Relaxed structures from a DFT study of Co substituting for Si at the (112)[1-10] symmetric tilt grain boundary in C11b WSi2

They can include metastable forms and reference structures, such as a clean host or a free molecule. Learned potentials proposed many of the starting structures, and made any amorphous part.

A slab (1 Co, 111 Si and 56 W atoms, net moment 1.8 μB), relaxed in r2SCAN with the first 20 atoms held:
168
Lattice="9.0838 0 0 4.5419 9.0292 0 0 0 40.47" pbc="T T F"
Si 5.676 2.762 17.906
Si 10.218 2.762 17.906
Si 5.676 7.276 17.906
Si 10.218 7.276 17.906
Si 3.405 4.038 18.129
Si 7.947 4.038 18.129
Si 7.947 8.552 18.129
Si 12.489 8.552 18.129
W 1.134 0.542 19.252
W 5.676 0.542 19.252
W 5.676 5.057 19.252
W 10.218 5.057 19.252
Si 3.405 4.036 20.371
Si 7.947 4.036 20.371
Si 7.947 8.551 20.371
Si 12.489 8.551 20.371
Si 5.676 2.761 20.596
Si 10.218 2.761 20.596
Si 5.676 7.275 20.596
Si 10.218 7.275 20.596
Si 3.405 2.213 6.5
Si 7.947 2.213 6.5
Si 3.405 6.728 6.5
Si 7.947 6.728 6.5
W 5.676 2.813 7.373
W 10.218 2.813 7.373
W 5.676 7.328 7.373
W 10.218 7.328 7.373
Si 3.405 4.011 7.985
Si 7.947 4.011 7.985
Si 7.947 8.525 7.985
Si 12.489 8.525 7.985
Si 1.134 0.601 8.484
Si 5.676 0.601 8.484
Si 5.676 5.115 8.484
Si 10.218 5.115 8.484
W 3.405 1.74 9.261
W 7.947 1.74 9.261
W 3.405 6.254 9.261
W 7.947 6.254 9.261
Si 5.676 2.853 9.884
Si 10.218 2.853 9.884
Si 5.676 7.367 9.884
Si 10.218 7.367 9.884
Si 3.405 3.996 10.536
Si 7.947 3.996 10.536
Si 7.947 8.511 10.536
Si 12.489 8.511 10.536
W 1.134 0.605 11.209
W 5.676 0.605 11.209
W 5.676 5.119 11.209
W 10.218 5.119 11.209
Si 3.405 1.729 11.84
Si 7.947 1.729 11.84
Si 3.405 6.243 11.84
Si 7.947 6.243 11.84
Si 5.676 2.862 12.527
Si 10.218 2.862 12.527
Si 5.676 7.376 12.527
Si 10.218 7.376 12.527
W 3.405 3.992 13.15
W 7.947 3.992 13.15
W 7.947 8.507 13.15
W 12.489 8.507 13.15
Si 1.134 0.593 13.813
Si 5.676 0.593 13.813
Si 5.676 5.108 13.813
Si 10.218 5.108 13.813
Si 3.405 1.728 14.491
Si 7.947 1.728 14.491
Si 3.405 6.243 14.491
Si 7.947 6.243 14.491
W 5.676 2.853 15.15
W 10.218 2.853 15.15
W 5.676 7.368 15.15
W 10.218 7.368 15.15
Si 3.405 3.989 15.691
Si 7.947 3.989 15.691
Si 7.947 8.503 15.692
Si 12.489 8.503 15.691
Si 1.134 0.586 16.48
Si 5.676 0.586 16.48
Si 5.676 5.101 16.48
Si 10.218 5.101 16.48
W 3.405 1.722 17.039
W 7.947 1.722 17.039
W 3.405 6.237 17.039
W 7.947 6.237 17.039
W 3.405 1.721 21.464
W 7.947 1.721 21.464
W 3.405 6.236 21.464
W 7.947 6.236 21.464
Si 1.134 0.584 22.019
Si 5.676 0.584 22.018
Si 5.676 5.1 22.019
Si 10.218 5.099 22.017
Si 3.405 3.987 22.808
Si 7.947 3.987 22.808
Si 7.947 8.501 22.81
Si 12.489 8.501 22.81
W 5.676 2.851 23.352
W 10.218 2.851 23.351
W 5.676 7.366 23.355
W 10.218 7.366 23.352
Si 3.405 1.729 24.009
Si 7.947 1.729 24.009
Si 3.405 6.244 24.01
Si 7.947 6.244 24.01
Si 1.134 0.593 24.69
Si 5.676 0.591 24.684
Si 5.676 5.106 24.684
Si 10.218 5.106 24.68
W 3.406 3.992 25.354
W 7.946 3.992 25.354
W 7.946 8.506 25.355
W 12.489 8.506 25.355
Si 5.676 2.869 25.977
Si 10.218 2.867 25.973
Si 5.676 7.383 25.98
Si 10.218 7.383 25.975
Si 3.405 1.726 26.653
Si 7.947 1.726 26.653
Si 3.407 6.248 26.663
Si 7.944 6.248 26.663
W 1.134 0.612 27.302
W 5.676 0.609 27.294
W 5.676 5.125 27.299
W 10.218 5.127 27.284
Si 3.406 3.998 27.952
Si 7.946 3.998 27.952
Si 7.941 8.513 27.965
Si 12.495 8.513 27.965
Si 5.676 2.857 28.625
Si 10.218 2.852 28.603
Si 5.676 7.387 28.637
Si 10.218 7.377 28.622
W 3.413 1.733 29.257
W 7.939 1.733 29.257
W 3.408 6.254 29.258
W 7.944 6.254 29.258
Si 5.676 0.605 29.933
Si 5.676 5.134 29.938
Si 10.218 5.132 29.902
Si 1.134 0.637 30.031
Si 3.414 3.99 30.57
Si 7.937 3.99 30.57
Si 7.931 8.484 30.601
Si 12.505 8.484 30.601
W 10.218 2.931 31.141
W 5.676 2.862 31.208
W 5.676 7.368 31.223
W 10.218 7.37 31.209
Si 3.328 1.66 31.913
Si 8.024 1.66 31.912
Si 3.403 6.227 32.023
Si 7.949 6.227 32.022
Si 5.676 0.628 32.496
Si 5.676 5.128 32.504
Si 10.217 5.119 32.468
Co 1.134 1.127 32.981
W 3.391 3.897 33.069
W 7.961 3.897 33.069
W 7.968 8.46 33.09
W 12.468 8.46 33.09
Si 5.676 7.998 33.84
Si 5.676 3.29 33.932
Si 10.218 7.804 33.926
Si 10.218 3.309 33.997

A slab (1 Co, 111 Si and 56 W atoms, net moment 1.6 μB), relaxed in r2SCAN with the first 20 atoms held:
168
Lattice="9.0838 0 0 4.5419 9.0292 0 0 0 40.47" pbc="T T F"
Si 5.676 2.762 17.906
Si 10.218 2.762 17.906
Si 5.676 7.276 17.906
Si 10.218 7.276 17.906
Si 3.405 4.038 18.129
Si 7.947 4.038 18.129
Si 7.947 8.552 18.129
Si 12.489 8.552 18.129
W 1.134 0.542 19.252
W 5.676 0.542 19.252
W 5.676 5.057 19.252
W 10.218 5.057 19.252
Si 3.405 4.036 20.371
Si 7.947 4.036 20.371
Si 7.947 8.551 20.371
Si 12.489 8.551 20.371
Si 5.676 2.761 20.596
Si 10.218 2.761 20.596
Si 5.676 7.275 20.596
Si 10.218 7.275 20.596
Si 3.405 2.213 6.5
Si 7.947 2.213 6.5
Si 3.405 6.728 6.5
Si 7.947 6.728 6.5
W 5.676 2.813 7.373
W 10.218 2.813 7.373
W 5.676 7.328 7.373
W 10.218 7.328 7.373
Si 3.406 4.011 7.985
Si 7.947 4.011 7.985
Si 7.947 8.525 7.985
Si 12.489 8.525 7.985
Si 1.135 0.601 8.484
Si 5.676 0.601 8.484
Si 5.676 5.115 8.484
Si 10.218 5.115 8.484
W 3.406 1.74 9.261
W 7.948 1.74 9.261
W 3.406 6.254 9.261
W 7.948 6.254 9.261
Si 5.677 2.853 9.884
Si 10.218 2.853 9.884
Si 5.677 7.367 9.884
Si 10.218 7.367 9.884
Si 3.406 3.996 10.536
Si 7.947 3.996 10.536
Si 7.947 8.51 10.536
Si 12.489 8.51 10.536
W 1.135 0.605 11.209
W 5.677 0.605 11.209
W 5.677 5.119 11.209
W 10.219 5.119 11.209
Si 3.405 1.728 11.84
Si 7.947 1.728 11.84
Si 3.405 6.243 11.84
Si 7.947 6.243 11.84
Si 5.676 2.862 12.527
Si 10.218 2.862 12.527
Si 5.676 7.376 12.527
Si 10.218 7.376 12.527
W 3.405 3.992 13.15
W 7.947 3.992 13.15
W 7.947 8.507 13.15
W 12.489 8.507 13.15
Si 1.134 0.593 13.814
Si 5.676 0.593 13.814
Si 5.676 5.108 13.813
Si 10.218 5.108 13.813
Si 3.405 1.728 14.491
Si 7.947 1.728 14.491
Si 3.405 6.243 14.491
Si 7.947 6.243 14.491
W 5.676 2.853 15.15
W 10.218 2.853 15.15
W 5.676 7.368 15.15
W 10.218 7.368 15.15
Si 3.405 3.989 15.692
Si 7.947 3.989 15.692
Si 7.947 8.503 15.692
Si 12.489 8.503 15.692
Si 1.134 0.586 16.48
Si 5.676 0.586 16.48
Si 5.676 5.101 16.48
Si 10.218 5.101 16.48
W 3.405 1.722 17.039
W 7.947 1.722 17.039
W 3.405 6.237 17.039
W 7.947 6.237 17.039
W 3.405 1.721 21.463
W 7.947 1.721 21.463
W 3.405 6.236 21.464
W 7.947 6.236 21.463
Si 1.134 0.584 22.018
Si 5.676 0.584 22.018
Si 5.676 5.099 22.018
Si 10.218 5.099 22.018
Si 3.405 3.987 22.809
Si 7.947 3.986 22.808
Si 7.947 8.501 22.809
Si 12.489 8.501 22.809
W 5.676 2.85 23.35
W 10.217 2.851 23.35
W 5.676 7.366 23.351
W 10.217 7.366 23.351
Si 3.405 1.729 24.011
Si 7.947 1.728 24.01
Si 3.405 6.244 24.011
Si 7.947 6.243 24.009
Si 1.134 0.592 24.685
Si 5.675 0.592 24.685
Si 5.675 5.105 24.683
Si 10.218 5.105 24.683
W 3.405 3.992 25.352
W 7.946 3.991 25.354
W 7.947 8.505 25.354
W 12.488 8.505 25.355
Si 5.675 2.867 25.976
Si 10.218 2.867 25.976
Si 5.676 7.383 25.977
Si 10.217 7.383 25.977
Si 3.404 1.728 26.661
Si 7.946 1.729 26.66
Si 3.405 6.244 26.659
Si 7.946 6.245 26.653
W 1.131 0.61 27.291
W 5.679 0.611 27.291
W 5.672 5.125 27.291
W 10.221 5.125 27.291
Si 3.405 3.999 27.961
Si 7.946 4.003 27.956
Si 7.947 8.512 27.968
Si 12.488 8.512 27.961
Si 5.672 2.861 28.622
Si 10.221 2.861 28.622
Si 5.679 7.38 28.619
Si 10.214 7.38 28.619
W 3.405 1.73 29.241
W 7.947 1.748 29.267
W 3.405 6.252 29.269
W 7.946 6.251 29.252
Si 1.149 0.623 29.937
Si 5.66 0.623 29.937
Si 5.674 5.125 29.919
Si 10.219 5.125 29.919
Si 3.405 3.921 30.588
Si 7.947 3.985 30.572
Si 12.489 8.507 30.586
Si 7.947 8.561 30.646
W 5.671 2.88 31.204
W 10.222 2.88 31.203
W 5.67 7.371 31.189
W 10.224 7.371 31.189
Si 7.947 6.202 31.903
Si 7.946 1.728 31.958
Si 3.405 6.269 31.99
Co 3.405 1.644 32.158
Si 1.226 0.624 32.467
Si 5.584 0.624 32.467
Si 5.669 5.158 32.492
Si 10.225 5.157 32.491
W 3.406 3.941 33.06
W 7.947 3.94 33.068
W 7.947 8.332 33.121
W 12.489 8.502 33.082
Si 5.673 3.354 33.944
Si 10.222 3.351 33.942
Si 5.638 7.82 33.939
Si 10.256 7.82 33.94

A slab (1 Co, 111 Si and 56 W atoms, net moment 1.6 μB), relaxed in r2SCAN with the first 20 atoms held:
168
Lattice="9.0838 0 0 4.5419 9.0292 0 0 0 40.47" pbc="T T F"
Si 5.676 2.762 17.906
Si 10.218 2.762 17.906
Si 5.676 7.276 17.906
Si 10.218 7.276 17.906
Si 3.405 4.038 18.129
Si 7.947 4.038 18.129
Si 7.947 8.552 18.129
Si 12.489 8.552 18.129
W 1.134 0.542 19.252
W 5.676 0.542 19.252
W 5.676 5.057 19.252
W 10.218 5.057 19.252
Si 3.405 4.036 20.371
Si 7.947 4.036 20.371
Si 7.947 8.551 20.371
Si 12.489 8.551 20.371
Si 5.676 2.761 20.596
Si 10.218 2.761 20.596
Si 5.676 7.275 20.596
Si 10.218 7.275 20.596
Si 3.532 2.292 6.381
Si 7.915 6.858 6.401
Si 7.958 2.255 6.476
Si 3.404 6.725 6.475
Co 2.16 0.547 6.615
W 10.221 2.78 7.375
W 5.715 2.858 7.373
W 5.645 7.324 7.355
W 10.22 7.322 7.358
Si 3.403 4.011 7.97
Si 7.971 4.023 7.985
Si 8.077 8.516 8.047
Si 12.463 8.508 7.982
Si 5.709 0.63 8.464
Si 5.686 5.118 8.497
Si 10.224 5.124 8.473
Si 1.045 0.57 8.59
W 3.411 1.745 9.239
W 7.957 1.744 9.261
W 3.401 6.249 9.261
W 7.948 6.265 9.257
Si 5.668 2.861 9.878
Si 10.226 2.856 9.892
Si 5.676 7.356 9.879
Si 10.225 7.369 9.878
Si 3.413 3.997 10.536
Si 7.946 4 10.541
Si 7.941 8.513 10.548
Si 12.481 8.505 10.544
W 1.133 0.603 11.212
W 5.674 0.609 11.202
W 5.679 5.116 11.215
W 10.219 5.118 11.202
Si 3.402 1.731 11.833
Si 7.944 1.73 11.84
Si 3.407 6.241 11.84
Si 7.947 6.244 11.836
Si 5.677 2.864 12.525
Si 10.217 2.862 12.53
Si 5.676 7.374 12.529
Si 10.217 7.379 12.525
W 3.403 3.992 13.148
W 7.947 8.508 13.149
W 12.489 8.507 13.149
W 7.949 3.992 13.15
Si 1.134 0.591 13.82
Si 5.676 0.594 13.811
Si 5.676 5.106 13.815
Si 10.218 5.108 13.813
Si 3.405 1.728 14.489
Si 7.946 1.728 14.491
Si 3.405 6.242 14.491
Si 7.947 6.243 14.491
W 5.676 2.853 15.148
W 10.218 2.853 15.15
W 10.218 7.368 15.147
W 5.676 7.367 15.15
Si 3.405 3.988 15.691
Si 7.947 3.989 15.692
Si 7.947 8.503 15.692
Si 12.488 8.503 15.692
Si 1.134 0.586 16.482
Si 5.676 0.586 16.479
Si 5.676 5.1 16.481
Si 10.218 5.101 16.479
W 3.405 1.722 17.038
W 7.947 1.722 17.038
W 3.405 6.237 17.038
W 7.947 6.237 17.038
W 3.405 1.721 21.464
W 7.947 1.721 21.464
W 3.405 6.236 21.463
W 7.947 6.236 21.463
Si 1.134 0.585 22.019
Si 5.676 0.585 22.018
Si 5.676 5.1 22.018
Si 10.218 5.099 22.018
Si 3.405 3.987 22.809
Si 7.947 3.987 22.809
Si 7.947 8.502 22.809
Si 12.489 8.502 22.809
W 5.676 2.851 23.351
W 10.218 2.852 23.351
W 5.676 7.367 23.351
W 10.218 7.366 23.351
Si 3.405 1.73 24.01
Si 7.947 1.73 24.01
Si 3.405 6.245 24.011
Si 7.947 6.245 24.011
Si 1.134 0.593 24.686
Si 5.676 0.592 24.683
Si 5.676 5.107 24.683
Si 10.218 5.107 24.685
W 3.405 3.992 25.353
W 7.947 3.992 25.353
W 7.947 8.506 25.354
W 12.489 8.506 25.354
Si 5.676 2.869 25.976
Si 10.218 2.869 25.976
Si 5.676 7.383 25.978
Si 10.218 7.383 25.975
Si 3.405 1.732 26.659
Si 7.947 1.732 26.659
Si 3.406 6.246 26.662
Si 7.945 6.246 26.662
W 1.134 0.612 27.293
W 5.676 0.61 27.292
W 5.676 5.126 27.291
W 10.218 5.128 27.292
Si 3.405 4.002 27.958
Si 7.947 4.002 27.958
Si 7.944 8.515 27.957
Si 12.491 8.515 27.957
Si 5.676 2.864 28.62
Si 10.218 2.861 28.618
Si 5.676 7.38 28.633
Si 10.218 7.374 28.62
W 3.408 1.741 29.252
W 7.944 1.741 29.252
W 3.402 6.255 29.261
W 7.95 6.255 29.261
Si 5.676 0.616 29.918
Si 5.676 5.129 29.922
Si 10.218 5.131 29.936
Si 1.134 0.628 29.96
Si 3.405 3.992 30.587
Si 7.947 3.992 30.586
Si 7.945 8.508 30.576
Si 12.491 8.508 30.577
W 5.676 2.88 31.2
W 10.218 2.874 31.189
W 5.676 7.394 31.18
W 10.218 7.384 31.201
Si 3.371 1.732 31.969
Si 7.98 1.732 31.968
Si 3.419 6.26 31.992
Si 7.933 6.261 31.991
Si 5.676 0.625 32.46
Si 10.218 5.139 32.518
Si 5.676 5.159 32.485
Si 1.134 0.554 32.6
W 3.403 3.938 33.09
W 7.948 3.938 33.09
W 7.976 8.502 33.058
W 12.459 8.502 33.059
Si 10.217 3.184 33.867
Si 10.218 7.819 33.929
Si 5.676 3.359 33.963

A slab (112 Si and 56 W atoms), relaxed in r2SCAN with the first 20 atoms held:
168
Lattice="9.0838 0 0 4.5419 9.0292 0 0 0 40.47" pbc="T T F"
Si 5.676 2.762 17.906
Si 10.218 2.762 17.906
Si 5.676 7.276 17.906
Si 10.218 7.276 17.906
Si 3.405 4.038 18.129
Si 7.947 4.038 18.129
Si 7.947 8.552 18.129
Si 12.489 8.552 18.129
W 1.134 0.542 19.252
W 5.676 0.542 19.252
W 5.676 5.057 19.252
W 10.218 5.057 19.252
Si 3.405 4.036 20.371
Si 7.947 4.036 20.371
Si 7.947 8.551 20.371
Si 12.489 8.551 20.371
Si 5.676 2.761 20.596
Si 10.218 2.761 20.596
Si 5.676 7.275 20.596
Si 10.218 7.275 20.596
Si 1.588 0.544 6.229
Si 3.401 6.675 6.533
Si 3.506 1.888 6.591
Si 7.931 2.12 6.569
Si 7.951 6.562 6.587
W 5.668 7.39 7.328
W 5.683 2.831 7.384
W 10.224 2.797 7.408
W 10.215 7.314 7.37
Si 3.395 3.971 7.913
Si 7.976 4.026 7.944
Si 7.988 8.569 7.862
Si 12.458 8.537 7.953
Si 5.684 0.61 8.499
Si 5.658 5.117 8.47
Si 10.248 5.122 8.487
Si 1.099 0.593 8.632
W 3.392 1.742 9.26
W 7.954 1.738 9.255
W 3.42 6.26 9.252
W 7.93 6.254 9.253
Si 5.676 2.864 9.879
Si 10.218 2.868 9.906
Si 5.68 7.363 9.878
Si 10.209 7.362 9.881
Si 3.407 4.01 10.517
Si 7.942 4.011 10.525
Si 7.946 8.51 10.516
Si 12.48 8.503 10.535
W 1.133 0.606 11.224
W 5.674 0.607 11.199
W 5.674 5.115 11.216
W 10.219 5.124 11.208
Si 3.406 1.729 11.847
Si 7.944 1.731 11.843
Si 3.406 6.242 11.836
Si 7.944 6.239 11.843
Si 5.675 2.867 12.525
Si 10.217 2.866 12.535
Si 5.675 7.377 12.526
Si 10.216 7.379 12.527
W 3.401 3.992 13.148
W 7.949 3.991 13.15
W 7.947 8.507 13.147
W 12.486 8.508 13.15
Si 1.132 0.592 13.825
Si 5.675 0.593 13.813
Si 5.675 5.109 13.811
Si 10.217 5.109 13.813
Si 3.405 1.73 14.491
Si 7.946 1.729 14.491
Si 3.405 6.243 14.49
Si 7.946 6.243 14.491
W 5.675 2.854 15.149
W 10.217 7.368 15.15
W 10.217 2.853 15.155
W 5.675 7.367 15.151
Si 3.405 3.989 15.691
Si 7.946 3.989 15.691
Si 7.946 8.504 15.691
Si 12.488 8.504 15.691
Si 1.134 0.586 16.484
Si 5.675 0.586 16.48
Si 5.676 5.1 16.481
Si 10.218 5.101 16.481
W 3.406 1.722 17.039
W 7.946 1.722 17.04
W 3.405 6.237 17.039
W 7.946 6.237 17.039
W 3.405 1.721 21.464
W 7.947 1.721 21.464
W 3.405 6.236 21.464
W 7.947 6.236 21.464
Si 1.134 0.585 22.019
Si 5.676 0.584 22.018
Si 5.676 5.099 22.018
Si 10.218 5.099 22.019
Si 3.405 3.987 22.809
Si 7.947 3.987 22.809
Si 7.947 8.501 22.809
Si 12.489 8.501 22.809
W 5.676 2.851 23.352
W 10.218 2.851 23.352
W 5.676 7.366 23.352
W 10.218 7.365 23.352
Si 3.405 1.729 24.011
Si 7.947 1.729 24.011
Si 3.405 6.244 24.011
Si 7.947 6.244 24.011
Si 1.134 0.592 24.686
Si 5.676 0.591 24.683
Si 5.676 5.106 24.683
Si 10.218 5.106 24.685
W 3.405 3.991 25.354
W 7.947 3.991 25.354
W 7.947 8.506 25.354
W 12.489 8.506 25.354
Si 5.676 2.868 25.976
Si 10.218 2.868 25.976
Si 5.676 7.383 25.978
Si 10.218 7.381 25.975
Si 3.405 1.73 26.659
Si 7.946 1.73 26.659
Si 3.406 6.245 26.663
Si 7.945 6.245 26.663
W 1.134 0.611 27.294
W 5.676 0.609 27.293
W 5.676 5.125 27.291
W 10.218 5.127 27.293
Si 3.405 4.001 27.959
Si 7.947 4.001 27.958
Si 7.944 8.514 27.957
Si 12.491 8.514 27.957
Si 5.676 2.863 28.62
Si 10.218 2.86 28.617
Si 5.676 7.379 28.633
Si 10.218 7.373 28.62
W 3.408 1.74 29.253
W 7.944 1.74 29.253
W 3.402 6.253 29.261
W 7.95 6.253 29.261
Si 5.676 0.614 29.919
Si 5.676 5.128 29.923
Si 10.218 5.129 29.936
Si 1.134 0.626 29.96
Si 3.405 3.99 30.587
Si 7.947 3.991 30.587
Si 7.945 8.506 30.577
Si 12.491 8.506 30.577
W 5.676 2.879 31.201
W 10.218 2.873 31.189
W 5.676 7.393 31.181
W 10.218 7.383 31.202
Si 3.371 1.731 31.97
Si 7.981 1.731 31.97
Si 3.419 6.259 31.991
Si 7.933 6.259 31.991
Si 5.676 0.623 32.461
Si 10.218 5.138 32.517
Si 5.676 5.158 32.486
Si 1.134 0.554 32.601
W 3.403 3.937 33.09
W 7.948 3.937 33.09
W 7.976 8.499 33.059
W 12.459 8.499 33.059
Si 10.217 3.181 33.865
Si 10.217 7.818 33.93
Si 5.676 3.358 33.963
